{"compound": "AlSnTaO6", "space_group": "Pbcn", "method": "r2SCAN+rVV10", "net magnetization [μB/atom]": 0.00}